Simulation summary

crystal	space group	case	functional	remark	M_tot per cell [Bohr magnetons]	largest single-site spin moment (m_max) [Bohr magnetons]
hexagonal Br3CsMg	P6_3/mmc, no. 194	neutral magnesium vacancy defect, 30-atom simulation cell	AM05	doubtful: the moment doesn't fit the electron count, so bands are partly filled on this k-mesh	1.805	0.161
Mg2ZnS3	Cc	Sb substituting for Mg (site 2 of 2), 1 in 12	GGA-PBEsol	-	1	0.295
tetragonal BaO3Zr	I4/mcm, no. 140	cobalt substitutional on zirconium, 1 of 6 replaced	GGA-PBEsol	-	1	0.724
chalcopyrite As2MgSi	-	iron substitutional on magnesium, 1 of 10 replaced	GGA-PBEsol	-	4	3.030